According to HSE06, Cl4 K2 Te1 (I4/mmm) (remark: without LO-TO splitting) has a top zone-centre optical mode of 264 1/cm.
According to PBEsol, Ba1 Ga1 Sr2 (P4/mmm) (remark: without LO-TO splitting) has a top zone-centre optical mode of 116 1/cm.
At the PBEsol level, Al3 B1 N1 P3 (Cm) (remark: without LO-TO splitting) shows a top zone-centre optical mode of 724 1/cm.
According to PET-OMat-S+D3(BJ) (machine-learned potential), P2 Pb1 Zn1 (I4̄2d) ((001) in-plane biaxial strain of +2%) (remark: without LO-TO splitting) has a top zone-centre optical mode of 333 1/cm.
At the r2SCAN level, C1 Mo2 Si2 Sr1 (P4/mmm) (remark: without LO-TO splitting) shows a top zone-centre optical mode of 541 1/cm.
According to PBEsol, Ag1 Au1 Ir2 Sn8 (I4/mmm) (remark: without LO-TO splitting) has a top zone-centre optical mode of 170 1/cm.
According to PBEsol, Rh1 V1 (Cmmm) ((100) in-plane biaxial strain of +1.5%) (remark: without LO-TO splitting) has a top zone-centre optical mode of 318 1/cm.
According to PET-OMAD-S (machine-learned potential), Al5 Ga3 (Cmmm) (remark: without LO-TO splitting) has a top zone-centre optical mode of 273 1/cm.